First-principles data

Q: What does optB88-vdW give for a niobium dopant on a zirconium site in hexagonal HfZrAsP [#186] (1 in 8) (remark: doubtful: it includes the strain energy of another functional's geometry)?
A: The substitution energy is 1.46 eV.

Task: estimate the r²SCAN result for monoclinic Au3In3S3Te2Se [#8].
Answer: ω_max(Γ) of the simulation cell 224.3 1/cm, Voigt-Reuss-Hill Poisson ratio ν_VRH 0.383, longitudinal sound speed in the polycrystalline material 2.660 km s⁻¹, speed of sound (shear waves, polycrystal) 1.157 km s⁻¹ and ΘD (elastic) 126.8 K

Q: What does HSE give for monoclinic barium magnesium aluminum arsenide Ba2MgAl2As4 [#12]?
A: The computed VBM–CBM gap is 0.87 eV.

Task: estimate the HSE result for trigonal Hg3Mg6SeS5Te3 [#157].
Answer: computed VBM–CBM gap 1.00 eV

Q: What does GGA-PBEsol give for a tetragonal Th-Zn compound ThZn4(100) slab [#139] (6.3 Å film)?
A: The average DOS within approximately ±0.2 eV of the Fermi level is 0.923 states/eV per atom.

Q: What does SCAN+rVV10 give for tetragonal Pd-Ga-Al compound PdGa4Al [#140] (remark: doubtful: it includes the strain energy of another functional's geometry)?
A: The heat of formation is -0.31 eV atom⁻¹.

In experiments on undoped ZnSnO3 (R3c), the band gap is 3.4 eV.
Q: What does PBE0 give for a manganese dopant on a tin site in LN-type ZnSnO3 (1 in 8)?
A: The computed maximum gap around the Fermi energy is 4.211 eV, the computed occupied-unoccupied gap is 4.211 eV, the total magnetization of the cell is 3 Bohr magnetons and the maximum local spin moment is 2.828 Bohr magnetons.

Task: estimate the r²SCAN result for Mn substituting for Cu in Cu2CdSnTe4 [I-42m] (10% Mn) (remark: doubtful: the moment doesn't fit the electron count, so bands are partly filled on this k-mesh).
Answer: total magnetization of the cell 4.75 Bohr magnetons and maximum local spin moment 4.442 Bohr magnetons

Q: What does MGGAC give for a tetragonal Ta-Al compound Ta3Al2(100) slab [#127] (6.9 Å film)?
A: The electron work function is 4.43 eV.

Task: estimate the HSE result for a zinc dopant on an iron site (site 2 of 2) in tetragonal Fe-Pt-Ni compound Fe4Pt5Ni [#123] (25% Zn).
Answer: average DOS within approximately ±0.4 eV of the Fermi level 0.377 states/eV per atom, spin polarisation near the Fermi level -45.52 %, total magnetization of the cell 12.81 Bohr magnetons and maximum local spin moment 3.538 Bohr magnetons

Task: estimate the HSEsol result for a (001)-oriented film of Pt-Cu compound PtCu2 (about 11 Å thick, with Ni for the outermost Cu).
Answer: computed VBM–CBM gap 0.00 eV

Task: estimate the r²SCAN result for neutral antisite iron on the nickel sublattice in hexagonal Fe-Co-Ni compound FeCo3Ni3 [#176] (28-atom cell, from the pure elements).
Answer: E_f 0.36 eV